{"formula": "AsLa₇N₅", "sg": "Cmcm, no. 63", "xc": "r2SCAN", "EFG Vzz (As) [×10²¹ V/m²]": -5.91, "As quadrupolar asymmetry parameter ηQ": 0.25, "abs(CQ) for As [MHz]": 44.4, "highest zero-field quadrupole resonance frequency of the As nuclei [MHz]": 22.5}
{"formula": "ordered GeTe₀.₇₅Se₀.₂₅", "sg": "R3m, no. 160", "xc": "r2SCAN+rVV10", "EFG Vzz (Te) [×10²¹ V/m²]": 3.04, "Te quadrupolar asymmetry parameter ηQ": 0.81, "EFG Vzz (Se) [×10²¹ V/m²]": -8.20, "Se quadrupolar asymmetry parameter ηQ": 0.00}
{"formula": "Rb2K2CdSb2", "sg": "R-3m", "xc": "r2SCAN+rVV10", "EFG Vzz (Rb) [×10²¹ V/m²]": 0.94, "Rb quadrupolar asymmetry parameter ηQ": 0.00, "abs(CQ) for Rb [MHz]": 3.03, "highest zero-field quadrupole resonance frequency of the Rb nuclei [MHz]": 1.51, "EFG Vzz (K) [×10²¹ V/m²]": 2.70, "K quadrupolar asymmetry parameter ηQ": 0.00}
{"formula": "HgO₇P₂Zn", "sg": "C2, no. 5", "xc": "r2SCAN", "EFG Vzz (Zn) [×10²¹ V/m²]": 1.38, "Zn quadrupolar asymmetry parameter ηQ": 0.21, "abs(CQ) for Zn [MHz]": 4.06, "highest zero-field quadrupole resonance frequency of the Zn nuclei [MHz]": 1.21, "EFG Vzz (P) [×10²¹ V/m²]": 6.23, "P quadrupolar asymmetry parameter ηQ": 0.30}
{"formula": "Ti3PtN", "sg": "R-3c", "xc": "r2SCAN", "EFG Vzz (Ti) [×10²¹ V/m²]": -6.51, "Ti quadrupolar asymmetry parameter ηQ": 0.10, "abs(CQ) for Ti [MHz]": 38.9, "highest zero-field quadrupole resonance frequency of the Ti nuclei [MHz]": 8.32, "EFG Vzz (N) [×10²¹ V/m²]": 0.12, "N quadrupolar asymmetry parameter ηQ": 0.00}
{"formula": "Al₃Cu₂Sr₄", "sg": "C2/m, no. 12", "xc": "r2SCAN", "EFG Vzz (Cu) [×10²¹ V/m²]": 3.44, "Cu quadrupolar asymmetry parameter ηQ": 0.98, "abs(CQ) for Cu [MHz]": 18.3, "highest zero-field quadrupole resonance frequency of the Cu nuclei [MHz]": 10.5}
{"formula": "CdHf", "sg": "P4/nmm, no. 129", "xc": "r2SCAN", "EFG Vzz (Hf) [×10²¹ V/m²]": -1.95, "Hf quadrupolar asymmetry parameter ηQ": 0.00, "abs(CQ) for Hf [MHz]": 159, "highest zero-field quadrupole resonance frequency of the Hf nuclei [MHz]": 34.0, "EFG Vzz (Cd) [×10²¹ V/m²]": -6.73, "Cd quadrupolar asymmetry parameter ηQ": 0.00}
{"formula": "AtCl₂Y", "sg": "C2/m, no. 12", "xc": "r2SCAN+rVV10", "EFG Vzz (Y) [×10²¹ V/m²]": -2.36, "Y quadrupolar asymmetry parameter ηQ": 0.10, "EFG Vzz (At) [×10²¹ V/m²]": -33.3, "At quadrupolar asymmetry parameter ηQ": 0.22, "EFG Vzz (Cl) [×10²¹ V/m²]": -4.02, "Cl quadrupolar asymmetry parameter ηQ": 0.55}